When the (11-20) surface of CaZnAsH [R-3m] (4.1 Å film) is calculated with HISS (remark: doubtful: it includes the strain energy of another functional's geometry), the specific surface energy is 0.63 J m⁻².
We ran r²SCAN+rVV10 on a (10-11)-oriented surface of V6Fe7 [R-3m, rhombohedral] (11.8 Å slab) (remark: doubtful: it includes the strain energy of another functional's geometry) and found that its specific surface energy is 2.79 J m⁻².
We ran PET-OMat-S (machine-learned potential) on BaCuGe3 [I4mm, tetragonal] and found that its elastic constant C44 is 38.87 GPa, its Voigt-Reuss-Hill Poisson ratio ν_VRH is 0.291, its polycrystalline longitudinal sound velocity is 3.886 km s⁻¹, its polycrystalline shear wave velocity is 2.110 km s⁻¹ and its Debye characteristic temperature from elastic data is 250.7 K.
When a neutral Se vacancy (site 3 of 3) in gallium sesquiselenide [C2/m, monoclinic] (30-site supercell, μ_Ga at the Ga-rich limit) is calculated with HSE06+D3(BJ) (remark: doubtful: it includes the strain energy of another functional's geometry), the defect formation enthalpy ΔHf is 0.67 eV.
When CsNa2TaS4 [I-42m, tetragonal] is calculated with PBEsol, the me* is 1.02 mₑ.
When a (110)-oriented surface of NbRu5Al4 [P4/mmm, tetragonal] (8.6 Å slab) is calculated with SG4, the vacuum work function is 4.64 eV.
We ran PBEsol+DMFT on Ge incorporated on the Fe sublattice in FePt2Ni [P4/mmm, tetragonal] (substituted fraction x = 1/8) and found that its maximum long-time d-shell magnetic moment in the paramagnetic phase is 2.869 μ_B and its largest instantaneous d-shell moment m_inst is 3.021 μ_B.
When a neutral Ir interstitial in Sc2Ir5P2 [P4/mmm] (36-atom cell, from the pure elements) is calculated with r2SCAN (remark: doubtful), the defect formation enthalpy ΔHf is 4.13 eV.
We ran PET-OMAD-S (machine-learned potential) on a neutral Ba vacancy (site 1 of 2) in Ba2AgCu [R3m, rhombohedral] (28-atom supercell, referenced to the pure elements) and found that its defect formation enthalpy ΔHf is 1.35 eV.
We ran r2SCAN on a slab cut parallel to the (110) plane of ErPd2Sn (around 9 angstroms thick, outermost erbium swapped out for lithium) (remark: doubtful) and found that its DOS within ~0.2 eV of EF is 0.678 states/eV per atom and its spin polarization ratio near the Fermi energy is -41.33 %.
When AgCu3In [P-1, triclinic] is calculated with PBEsol, the lattice parameter along the a axis is 4.826 Å, the unit cell dimension b is 4.954 Å and the lattice constant c is 6.697 Å.
We ran PET-OMat-S (machine-learned potential) on Co5Cu2 [C2/m, monoclinic] and found that its formation energy is 0.09 eV atom⁻¹.